Calculated properties

According to r2SCAN+rVV10, rhombohedral ZrS$_2$ (No. 166) (at 300 K) has a third- to second-order force ratio F$_3$/F$_2$ in percent at classical thermal displacements of 18, a % of heat-carrying phonon scattering from 4ph processes of 8 and a percentage of κ$_{lat}$ carried by phonon coherences of 1.
At the r2SCAN+U level, monoclinic NiPdGaF$_6$ (No. 15) (at 300 K) shows a third- to second-order force ratio F$_3$/F$_2$ in percent at classical thermal displacements of 21, a % of heat-carrying phonon scattering from 4ph processes of 13 and a percentage of κ$_{lat}$ carried by phonon coherences of 11.